Calculated properties

Calculations on the gas-phase reaction SiHCl3 → SiCl2 + HCl with transition-state theory on CCSD(T)//PBE0-D3(BJ) with Lindemann falloff (remark: the same calculation in ωB97M-V missed its lab check on main-group rates) yield a log10 of the rate constant in s⁻¹ (300 °C, in 100 Pa of N2) of -12.8.
With transition-state theory on r2SCAN-D4//PBE0-D3(BJ) with Lindemann falloff, we obtain for the gas-phase reaction Al(N(CH3)2)2(Me-amd) → AlH(N(CH3)2)(Me-amd) + CH3NCH2 (Me-amd: N,N'-dimethylacetamidinate) (remark: the same calculation in ωB97M-V missed its lab check on main-group rates) a log10 of the rate constant in s⁻¹ (300 °C, in 100 Pa of N2) of -5.2.
Calculations on the gas-phase reaction Zr(N(CH3)2)3Cp → ZrH(N(CH3)2)2Cp + CH3NCH2 with transition-state theory on ωB97M-V//PBE0-D3(BJ) with Lindemann falloff (remark: this method missed its lab check on main-group rates; the saddle lies below the separated products) yield a log10 of the rate constant in s⁻¹ (300 °C, in 100 Pa of N2) of -3.8.
With transition-state theory on CCSD(T)//PBE0-D3(BJ) with Lindemann falloff, we obtain for the gas-phase reaction cyclo[C(CH2CH3)(SiI3)CHCHCHCH] → cyclo[C(CHCH3)CHCHCHCH] + SiHI3 (remark: the same calculation in ωB97M-V missed its lab check on main-group rates) a log10 of the rate constant in s⁻¹ (300 °C, in 100 Pa of N2) of -13.6.